DFT results

monoclinic zirconia, oxygen vacancy next to carbon replacing oxygen, charge +1, spin 1/2, on the O site with 4 Zr at a mean 2.21 Å and the O site with 3 Zr at a mean 2.09 Å, about C1 symmetry, nucleus: O with 4 Zr at 2.16 to 2.27 Å, 2.62 Å from the atom with the most spin
functional: DD-PBE0 on HSE06 geometries
remark: this charge is never the stable one
isotropic ¹⁷O HFCC: -21.6 MHz
anisotropic ¹⁷O hyperfine coupling constant b (A∥ = a + 2b): -8.95 MHz
spin density integrated over the atom's Voronoi cell: 0.059 electrons

Ge(100)-2×1 with the dangling bond of every dimer atom saturated by one Cl, etch step (*Ge)2(*GeCl)GeCl + Br2(g) → (*Ge)2GeBrCl + *GeBrCl (Br2 breaking the Ge-Ge dimer bond), 1.28 nm² cell
functional: RPBE//r²SCAN+rVV10
remark: not checked against measurements
ΔE_ads prior to reaction (< 0 when bound): 0.13 eV
reaction energy from separated reactants to product: 0.51 eV

hydrogen-terminated Si0.5Ge0.5(100) (2×1 reconstruction, one hydrogen atom at each end of every dimer), band of the bend of GeH bonded to two Ge and Si (mixed with the bend of GeH bonded to Ge and two Si; 2 modes per cell), 1.2 nm² cell
functional: rev-vdW-DF2
remark: one random arrangement of the alloy
intensity-weighted average harmonic wavenumber: 525 cm⁻¹

gaseous TiI2⁻, quartet, anion of: titanium diiodide
functional: ωB97X-D3(BJ)
remark: a ground state's spin is unsure
harmonic vibrational frequency of mode 1 of 4 (ascending order): 34 cm⁻¹
harmonic vibrational frequency of mode 2 of 4 (ascending order): 39 cm⁻¹
harmonic vibrational frequency of mode 3 of 4 (ascending order): 119 cm⁻¹
harmonic vibrational frequency of mode 4 of 4 (ascending order): 279 cm⁻¹

aqueous conversion of [Al(HO2)2(H2O)4]⁺ (octahedral, singlet, ligand bound by 2 O, protonated at O ×2) to [Al(HO2)2(H2O)3]⁺ (trigonal bipyramidal, singlet, ligand bound by 2 O, protonated at O ×2), balanced by liquid water; ligand, in any protonation state: peroxide
functional: ωB97M-V/SMD//B3LYP-D4 with no outer waters
remark: not checked against measurements
standard-state Gibbs free energy change (25 °C): 16.9 kJ mol⁻¹

gaseous SiO2, name: silicon dioxide
functional: B2GP-PLYP-D3(BJ)//ωB97X-D3(BJ)
adiabatic IP: 12.63 eV

3C-SiC in F-43m, K on Si's site, charge +1, 2 unpaired electrons, no free-carrier scattering, 1e20 defects/cm³
functional: PBEsol (partly with r²SCAN force constants) + T-matrix and Boltzmann transport
remark: the same calculation in r2SCAN missed its lab check on dopants that give free carriers; the defect's scattering is probably a little low; leaves out scattering by the defect's spin or reorientation
mode-averaged phonon-defect scattering rate at ν = 2 THz: 2.1 ns⁻¹
mode-averaged phonon-defect scattering rate at ν = 3 THz: 190 ns⁻¹
mode-averaged phonon-defect scattering rate at ν = 4 THz: 250 ns⁻¹
mode-averaged phonon-defect scattering rate at ν = 6 THz: 73 ns⁻¹
mode-averaged phonon-defect scattering rate at ν = 8 THz: 130 ns⁻¹
mode-averaged phonon-defect scattering rate at ν = 12 THz: 110 ns⁻¹

beta-silicon nitride, silver hopping between interstitial positions, path: the lowest for long-range travel along one line, charge 0
functional: DFT-PBEsol
remark: not checked against measurements
migration energy: 0.08 eV
volume of migration, defined as +∂Em/∂p: 0.0 Å^3

selenium-doped InAs (F-43m) with a dopant concentration of 5.6×10²⁰ atoms/cm³ (3.12% of the arsenic replaced), periodic array of neutral dopants, at the undoped r2SCAN+rVV10 lattice, no spin-orbit coupling
functional: TASK on r²SCAN geometries
remark: not checked against measurements
doped-to-undoped band velocity ratio at the Fermi surface, corrected for supercell band folding: 0.99
unfolded-band spectral weight at kF: 96 %
proportion of the band's wavefunction weight on Se sites at E = EF: 1.9 %
replaced-atom character of the undoped band at the Fermi surface: 1.3 %

gaseous InH2Ph, name: dihydrido(phenyl)indium
functional: PBE0-D3(BJ)//ωB97X-D3(BJ)
remark: not checked against measurements
vertical ionization potential: 9.09 eV
adiabatic IP: 8.36 eV
EA_v: 0.44 eV
adiabatic electron affinity (EA_a): 0.68 eV
VDE of the anion: 1.32 eV

excess Li atom in non-crystalline Zn2SiO4, charge +1, mean over cells
functional: DFT-r2SCAN
remark: a learned potential made the glass
Bader atomic charge of Li at the TS of the hop: 0.91 e
M_tot (migration transition state): 0 μ_B
dNN(Li) at the migration transition state: 1.90 Å
E_strain of the glass (transition state of migration): 1.50 eV

reaction Al(hfac)I* → AlI* + hfac* on Al-terminated θ-CuAl2(001), hfac: hexafluoroacetylacetonate
functional: harmonic transition-state theory on rev-vdW-DF2
remark: this method missed its lab check on barriers; the surface itself rearranges; the saddle has no imaginary mode on a rigid slab
log10 of the reverse reaction rate per site in s⁻¹ at unit coverages and 300 °C: 8.2

non-polar orthorhombic (Pbcn) HfO2 with Fe on 6.25% of the cation sites and compensating vacancies on 1.56% of the O sites, stress-free, one quasi-random Hf30Fe2O63 cell
functional: r²SCAN+rVV10
remark: not checked against measurements
pseudocubic short-axis length: 4.898 Å
middle pseudocubic lattice parameter: 5.191 Å
max(apc, bpc, cpc): 5.686 Å

adsorbed PF2 on Si-terminated Mo5Si3(110)
functional: rev-vdW-DF2
remark: this method missed its lab check
energy of formation from HF(g), PH3(g) and H2(g): -2.52 eV

pristine RuAl(110), O atom (in C10H9Co2O4; bonded to C, and to Ru of the surface) of reacted dicobalt hexacarbonyl tert-butylacetylene (split into C10H9Co2O4 (on Al and Ru), 2 × CO (on Ru) and H (on Ru)), coverage 1.00 per nm²
functional: r²SCAN+rVV10
remark: other products may be lower
oxygen–carbon bond length: 1.23 Å
O–Ru(surf) bond length: 2.21 Å
z coordinate relative to the highest non-hydrogen atom of the slab without adsorbate: 2.2 Å

Cl⁺ elimination from AsF2Cl⁺ in vacuum to yield AsF2
functional: ωB97M-V//ωB97X-D3(BJ)
remark: not checked against measurements
dissociation energy (T = 0 K): 5.00 eV